DFT results

HSE run on hexagonal Sr3Ba3As4P2 (space group P-62m), Cs(Ba), 1/9 substitution finished: calculated largest gap near EF = 0.967 eV, calculated HOMO-LUMO gap = 0.000 eV
r2SCANh run on trigonal Fe2ZrBa3O9 (space group P-3m1), K(Ba) (site 2 of 2), 1/9 substitution (remark: doubtful: the cells may differ in a second way, such as a distortion that only some of them made, so their differences needn't come from the stated change) finished: calculated largest gap near EF = 1.200 eV, calculated HOMO-LUMO gap = 1.200 eV, largest local magnetic moment (spin contribution) = 3.951 μB
HISS run on monoclinic ordered AlP0.375As0.5Sb0.125 (space group Pm) finished: calculated largest gap near EF = 1.839 eV, calculated HOMO-LUMO gap = 1.839 eV
HSE run on orthorhombic nickel metavanadate (space group Amm2), N(O) (2-fold site), 16.7% N substitution (remark: doubtful) finished: calculated largest gap near EF = 1.409 eV
r2SCAN-L run on Na2CaZn2O4 (space group C2/m), neutral Li interstitial, 27-atom cell finished: calculated largest gap near EF = 1.881 eV, calculated HOMO-LUMO gap = 0.000 eV
HSE run on In2GaAlSb4 (space group P-4m2), Zn substituting for Ga, 1 in 4 finished: calculated largest gap near EF = 0.549 eV, calculated HOMO-LUMO gap = 0.000 eV
HSE run on Sn5GeSi4 (space group Cm), P substituting for Si (next to 4 Sn), 1 in 12 finished: calculated largest gap near EF = 0.572 eV, calculated HOMO-LUMO gap = 0.000 eV
GW (G0W0@PBE) run on trigonal ordered Mg0.25Cd0.125Zn0.625O (space group P3m1), Zn(Mg)× (site 1 of 2), simulation box of 48 atoms finished: calculated largest gap near EF = 1.367 eV, calculated HOMO-LUMO gap = 1.367 eV
GGA-PBEsol run on InAl3As3Sb (space group C2) finished: calculated largest gap near EF = 0.504 eV, calculated HOMO-LUMO gap = 0.504 eV
HSE run on monoclinic SnZnGe2O7 (space group C2), Va(O)× (site 1 of 4), simulation box of 33 atoms finished: calculated largest gap near EF = 3.382 eV, calculated HOMO-LUMO gap = 3.382 eV
HSE run on monoclinic Cd4PbS3Se2 (space group C2/m), As(Se), 1/10 substitution (remark: doubtful: the k-points may have missed a band edge, or a crossing of bands) finished: calculated largest gap near EF = 0.842 eV, calculated HOMO-LUMO gap = 0.000 eV
LDA run on tetragonal ordered CdS0.8Se0.2 (space group I-4) finished: calculated largest gap near EF = 0.682 eV, calculated HOMO-LUMO gap = 0.682 eV